Computed values

Q: What does r2SCAN meta-GGA give for Y₂Ag₂Sn (No. 127)?
A: The imaginary part of the interband dielectric function at 0.5 eV is 40, the imaginary part of the interband dielectric function at 0.75 eV is 31, the imaginary part of the interband dielectric function at 1 eV is 39, the imaginary part of the interband dielectric function at 1.25 eV is 32, the imaginary part of the interband dielectric function at 1.5 eV is 20 and the imaginary part of the interband dielectric function at 2 eV is 19.

Task: estimate the r2SCAN meta-GGA result for HfCu2Zn3 (P63/mmc).
Answer: imaginary part of the interband dielectric function at 3 eV 12 and imaginary part of the interband dielectric function at 5 eV 9.9

Task: estimate the r2SCAN meta-GGA result for Ag₂Ta₃TeS₆ (No. 38).
Answer: imaginary part of the interband dielectric function at 0.5 eV 8.3, imaginary part of the interband dielectric function at 0.75 eV 0.54, imaginary part of the interband dielectric function at 1 eV 0.71, imaginary part of the interband dielectric function at 1.25 eV 0.84, imaginary part of the interband dielectric function at 1.5 eV 5.1 and imaginary part of the interband dielectric function at 2 eV 9.3

Task: estimate the r2SCAN meta-GGA result for Pd₅AlGe (No. 123).
Answer: imaginary part of the interband dielectric function at 3 eV 9.6 and imaginary part of the interband dielectric function at 5 eV 4.9

Task: estimate the r2SCAN meta-GGA result for ZrTiTa₂ (No. 216).
Answer: imaginary part of the interband dielectric function at 3 eV 15 and imaginary part of the interband dielectric function at 5 eV 12

Task: estimate the r2SCAN meta-GGA result for Ru₂NiSi (No. 123).
Answer: imaginary part of the interband dielectric function at 0.5 eV 63, imaginary part of the interband dielectric function at 0.75 eV 60, imaginary part of the interband dielectric function at 1 eV 40, imaginary part of the interband dielectric function at 1.25 eV 32, imaginary part of the interband dielectric function at 1.5 eV 30 and imaginary part of the interband dielectric function at 2 eV 23

Task: estimate the r2SCAN meta-GGA result for Rh₆AuGa₅ (No. 65).
Answer: imaginary part of the interband dielectric function at 0.5 eV 30, imaginary part of the interband dielectric function at 0.75 eV 26, imaginary part of the interband dielectric function at 1 eV 23, imaginary part of the interband dielectric function at 1.25 eV 23, imaginary part of the interband dielectric function at 1.5 eV 23 and imaginary part of the interband dielectric function at 2 eV 19

Q: What does r2SCAN meta-GGA give for MoRu (No. 65)?
A: The imaginary part of the interband dielectric function at 0.5 eV is 24, the imaginary part of the interband dielectric function at 0.75 eV is 40, the imaginary part of the interband dielectric function at 1 eV is 47, the imaginary part of the interband dielectric function at 1.25 eV is 56, the imaginary part of the interband dielectric function at 1.5 eV is 52 and the imaginary part of the interband dielectric function at 2 eV is 45.

Task: estimate the r2SCAN meta-GGA result for Sr₂Mg₂Ag₁₅ (No. 166).
Answer: imaginary part of the interband dielectric function at 0.5 eV 96, imaginary part of the interband dielectric function at 0.75 eV 60, imaginary part of the interband dielectric function at 1 eV 26, imaginary part of the interband dielectric function at 1.25 eV 14, imaginary part of the interband dielectric function at 1.5 eV 8.1 and imaginary part of the interband dielectric function at 2 eV 3.8

Task: estimate the r2SCAN meta-GGA result for CaNi₉Si₃ (No. 12).
Answer: imaginary part of the interband dielectric function at 0.5 eV 103, imaginary part of the interband dielectric function at 0.75 eV 64, imaginary part of the interband dielectric function at 1 eV 44, imaginary part of the interband dielectric function at 1.25 eV 34, imaginary part of the interband dielectric function at 1.5 eV 29 and imaginary part of the interband dielectric function at 2 eV 19

Task: estimate the r2SCAN meta-GGA result for MgNi₄Cu (No. 216).
Answer: imaginary part of the interband dielectric function at 0.5 eV 148, imaginary part of the interband dielectric function at 0.75 eV 64, imaginary part of the interband dielectric function at 1 eV 40, imaginary part of the interband dielectric function at 1.25 eV 30, imaginary part of the interband dielectric function at 1.5 eV 20 and imaginary part of the interband dielectric function at 2 eV 16

Q: What does r2SCAN meta-GGA give for HfTaMo (I4mm)?
A: The imaginary part of the interband dielectric function at 3 eV is 20 and the imaginary part of the interband dielectric function at 5 eV is 15.

Q: What does r2SCAN meta-GGA give for Nb₆SnBi (No. 200)?
A: The imaginary part of the interband dielectric function at 3 eV is 22 and the imaginary part of the interband dielectric function at 5 eV is 9.0.

Task: estimate the r2SCAN meta-GGA result for Ba₂LaAu (No. 99).
Answer: imaginary part of the interband dielectric function at 3 eV 4.8 and imaginary part of the interband dielectric function at 5 eV 4.5

Q: What does r2SCAN meta-GGA give for MoSi2-type Ti₂Pd (No. 139)?
A: The imaginary part of the interband dielectric function at 0.5 eV is 30, the imaginary part of the interband dielectric function at 0.75 eV is 39, the imaginary part of the interband dielectric function at 1 eV is 40, the imaginary part of the interband dielectric function at 1.25 eV is 37, the imaginary part of the interband dielectric function at 1.5 eV is 38 and the imaginary part of the interband dielectric function at 2 eV is 27.

Task: estimate the r2SCAN meta-GGA result for Zr6Pd16Al7 (Fm-3m).
Answer: imaginary part of the interband dielectric function at 0.5 eV 138, imaginary part of the interband dielectric function at 0.75 eV 103, imaginary part of the interband dielectric function at 1 eV 44, imaginary part of the interband dielectric function at 1.25 eV 27, imaginary part of the interband dielectric function at 1.5 eV 21 and imaginary part of the interband dielectric function at 2 eV 19

Q: What does r2SCAN meta-GGA give for CaNiCuGe2 (I-4m2)?
A: The imaginary part of the interband dielectric function at 0.5 eV is 36, the imaginary part of the interband dielectric function at 0.75 eV is 24, the imaginary part of the interband dielectric function at 1 eV is 15, the imaginary part of the interband dielectric function at 1.25 eV is 11, the imaginary part of the interband dielectric function at 1.5 eV is 9.3 and the imaginary part of the interband dielectric function at 2 eV is 5.3.

Q: What does r2SCAN meta-GGA give for ZrFe₄Pt (No. 216)?
A: The imaginary part of the interband dielectric function at 0.5 eV is 54, the imaginary part of the interband dielectric function at 0.75 eV is 53, the imaginary part of the interband dielectric function at 1 eV is 57, the imaginary part of the interband dielectric function at 1.25 eV is 42, the imaginary part of the interband dielectric function at 1.5 eV is 39 and the imaginary part of the interband dielectric function at 2 eV is 29.

Task: estimate the r2SCAN meta-GGA result for Mg₅In₄Ga (No. 123).
Answer: imaginary part of the interband dielectric function at 3 eV 8.0 and imaginary part of the interband dielectric function at 5 eV 1.3

Task: estimate the r2SCAN meta-GGA result for V₂Ga₅ (No. 127).
Answer: imaginary part of the interband dielectric function at 0.5 eV 24, imaginary part of the interband dielectric function at 0.75 eV 28, imaginary part of the interband dielectric function at 1 eV 28, imaginary part of the interband dielectric function at 1.25 eV 32, imaginary part of the interband dielectric function at 1.5 eV 45 and imaginary part of the interband dielectric function at 2 eV 28

Task: estimate the r2SCAN meta-GGA result for AuHf₄N₃ (No. 194).
Answer: imaginary part of the interband dielectric function at 3 eV 5.7 and imaginary part of the interband dielectric function at 5 eV 4.6

Q: What does r2SCAN meta-GGA give for NaPdH₂ (No. 123)?
A: The imaginary part of the interband dielectric function at 3 eV is 2.9 and the imaginary part of the interband dielectric function at 5 eV is 1.9.

Task: estimate the r2SCAN meta-GGA result for LaNiPdSn₂ (No. 129).
Answer: imaginary part of the interband dielectric function at 0.5 eV 57, imaginary part of the interband dielectric function at 0.75 eV 31, imaginary part of the interband dielectric function at 1 eV 23, imaginary part of the interband dielectric function at 1.25 eV 17, imaginary part of the interband dielectric function at 1.5 eV 19 and imaginary part of the interband dielectric function at 2 eV 11

Task: estimate the r2SCAN meta-GGA result for LaNi₂Ga₃ (No. 63).
Answer: imaginary part of the interband dielectric function at 0.5 eV 62, imaginary part of the interband dielectric function at 0.75 eV 35, imaginary part of the interband dielectric function at 1 eV 30, imaginary part of the interband dielectric function at 1.25 eV 29, imaginary part of the interband dielectric function at 1.5 eV 22 and imaginary part of the interband dielectric function at 2 eV 20

Task: estimate the r2SCAN meta-GGA result for Fe4Al3Si (P4/mmm).
Answer: imaginary part of the interband dielectric function at 3 eV 13 and imaginary part of the interband dielectric function at 5 eV 7.8

Task: estimate the r2SCAN meta-GGA result for Ta2WMo8 (C2/m).
Answer: imaginary part of the interband dielectric function at 0.5 eV 50, imaginary part of the interband dielectric function at 0.75 eV 30, imaginary part of the interband dielectric function at 1 eV 32, imaginary part of the interband dielectric function at 1.25 eV 33, imaginary part of the interband dielectric function at 1.5 eV 31 and imaginary part of the interband dielectric function at 2 eV 28

Q: What does r2SCAN meta-GGA give for La₃Mg₃AuTl₂ (No. 189)?
A: The imaginary part of the interband dielectric function at 0.5 eV is 48, the imaginary part of the interband dielectric function at 0.75 eV is 42, the imaginary part of the interband dielectric function at 1 eV is 32, the imaginary part of the interband dielectric function at 1.25 eV is 26, the imaginary part of the interband dielectric function at 1.5 eV is 24 and the imaginary part of the interband dielectric function at 2 eV is 21.

Q: What does r2SCAN meta-GGA give for NdPt₂Ge₂ (No. 129)?
A: The imaginary part of the interband dielectric function at 0.5 eV is 55, the imaginary part of the interband dielectric function at 0.75 eV is 44, the imaginary part of the interband dielectric function at 1 eV is 32, the imaginary part of the interband dielectric function at 1.25 eV is 24, the imaginary part of the interband dielectric function at 1.5 eV is 19 and the imaginary part of the interband dielectric function at 2 eV is 12.

Task: estimate the r2SCAN meta-GGA result for Ni₆AlGe (No. 123).
Answer: imaginary part of the interband dielectric function at 0.5 eV 30, imaginary part of the interband dielectric function at 0.75 eV 69, imaginary part of the interband dielectric function at 1 eV 73, imaginary part of the interband dielectric function at 1.25 eV 62, imaginary part of the interband dielectric function at 1.5 eV 48 and imaginary part of the interband dielectric function at 2 eV 26

Task: estimate the r2SCAN meta-GGA result for indium triphosphide (No. 166).
Answer: imaginary part of the interband dielectric function at 3 eV 15 and imaginary part of the interband dielectric function at 5 eV 16

Q: What does r2SCAN meta-GGA give for NiPt₃ (No. 166)?
A: The imaginary part of the interband dielectric function at 3 eV is 12 and the imaginary part of the interband dielectric function at 5 eV is 4.9.

Q: What does r2SCAN meta-GGA give for YPt₅Sb (No. 123)?
A: The imaginary part of the interband dielectric function at 3 eV is 15 and the imaginary part of the interband dielectric function at 5 eV is 7.7.